DFT results

Within DD-PBE0 on HSE06 geometries, interstitial W in monoclinic HfO2 in P21/c (charge +1, spin 1/2, about C1 symmetry, nucleus: O with 4 Hf at 2.13 to 2.35 Å, 2.85 Å from the atom with the most spin) is found to have an isotropic ¹⁷O hyperfine coupling a of -30.4 MHz, an axial ¹⁷O hyperfine coupling b (A∥ = a + 2b) of -6.63 MHz, a quadrupole coupling eQVzz/h of ¹⁷O of 0.60 MHz and a net spin on the atom (in its Voronoi cell) of 0.059 electrons.
A zirconium–hydrogen defect pair (Zr(Si)–Hᵢ) in low quartz (silica) (charge 0, spin 1/2, about C1 symmetry, nucleus: O with 1 H at 0.98 Å, 1 Si at 1.67 Å and 1 Zr at 2.19 Å, 2.19 Å from the atom with the most spin) was studied in HSE (remark: this charge is never the stable one), where its isotropic ¹⁷O hyperfine coupling a equals -82.3 MHz, its axial ¹⁷O hyperfine coupling b (A∥ = a + 2b) equals -2.00 MHz, its quadrupole coupling eQVzz/h of ¹⁷O equals -6.92 MHz, its field-gradient asymmetry η equals 0.60, its net spin on the atom (in its Voronoi cell) equals 0.069 electrons and its net s spin on the atom (in its PAW sphere) equals 0.008 electrons.
Within r2SCAN on HSE06 geometries, a vacancy of Al in α-Al2O3 in R-3c (charge -2, spin 1/2, about C1 symmetry, nucleus: O with 3 Al at 1.87 to 1.99 Å, with the most spin) (remark: in a test radical the isotropic part was over 25% off the all-electron value) is found to have an isotropic ¹⁷O hyperfine coupling a of -91.4 MHz and an axial ¹⁷O hyperfine coupling b (A∥ = a + 2b) of -109 MHz.
Within PBEsol on HSE06 geometries, a vacancy of O in wurtzite ZnO in P63mc (charge +1, spin 1/2, about C3v symmetry, nucleus: O with 4 Zn at 1.94 to 1.99 Å, 1.94 Å from the atom with the most spin, mean of 3 alike) (remark: this charge is never the stable one) is found to have an isotropic ¹⁷O hyperfine coupling a of -15.4 MHz, an axial ¹⁷O hyperfine coupling b (A∥ = a + 2b) of -3.58 MHz, a quadrupole coupling eQVzz/h of ¹⁷O of -0.78 MHz and a net spin on the atom (in its Voronoi cell) of 0.025 electrons.
Within DD-PBE0 on HSE06 geometries, a substitutional titanium impurity at the hafnium site (Ti(Hf)) in monoclinic ordered Hf₀.₅Zr₀.₅O₂ in Pc, No. 7 (polar orthorhombic phase, Hf and Zr in alternate (001) planes, charge -1, spin 1/2, about C1 symmetry, nucleus: O with 1 Ti at 2.06 Å, 1 Zr at 2.09 Å and 1 Hf at 2.11 Å, 2.06 Å from the atom with the most spin) is found to have an isotropic ¹⁷O hyperfine coupling a of 3.76 MHz, an axial ¹⁷O hyperfine coupling b (A∥ = a + 2b) of -2.07 MHz, a quadrupole coupling eQVzz/h of ¹⁷O of 1.98 MHz and a net spin on the atom (in its Voronoi cell) of 0.017 electrons.
A substitutional phosphorus impurity at the silicon site (P(Si)) in zircon-type hafnium silicate (charge -2, spin 1/2, about C1 symmetry, nucleus: O with 1 P at 1.68 Å and 2 Hf at 2.09 to 2.19 Å, 1.68 Å from the atom with the most spin) was studied in PBEsol on HSE06 geometries (remark: this charge is never the stable one), where its isotropic ¹⁷O hyperfine coupling a equals -47.0 MHz, its axial ¹⁷O hyperfine coupling b (A∥ = a + 2b) equals -15.0 MHz, its quadrupole coupling eQVzz/h of ¹⁷O equals -2.82 MHz and its net spin on the atom (in its Voronoi cell) equals 0.103 electrons.
A vacancy–hydrogen defect pair (V(Ga)–Hᵢ) in beta-gallium oxide in C2/m, No. 12 (charge -1, spin 1/2, on the Ga site with 4 O at a mean 1.84 Å, about Cs symmetry, nucleus: O with 2 Ga at 1.98 Å, with the most spin) was studied in PBEsol on HSE06 geometries, where its isotropic ¹⁷O hyperfine coupling a equals -26.6 MHz, its axial ¹⁷O hyperfine coupling b (A∥ = a + 2b) equals -110 MHz, its quadrupole coupling eQVzz/h of ¹⁷O equals -10.9 MHz and its net spin on the atom (in its Voronoi cell) equals 0.760 electrons.
A substitutional selenium impurity at the oxygen site (Se(O)) in monoclinic InGaZnO₄ (IGZO) in P2/m, No. 10 (Ga and Zn ordered in rows, charge +1, spin 1/2, on the O site with 2 Ga and 2 Zn at a mean 2.03 Å, about Cs symmetry, nucleus: O with 1 Ga at 1.86 Å and 2 Zn at 1.97 to 1.99 Å, 2.83 Å from the atom with the most spin, mean of 2 alike) was studied in DD-PBE0 on HSE06 geometries (remark: this charge is never the stable one), where its isotropic ¹⁷O hyperfine coupling a equals -37.3 MHz, its axial ¹⁷O hyperfine coupling b (A∥ = a + 2b) equals -15.4 MHz, its quadrupole coupling eQVzz/h of ¹⁷O equals 4.08 MHz and its net spin on the atom (in its Voronoi cell) equals 0.092 electrons.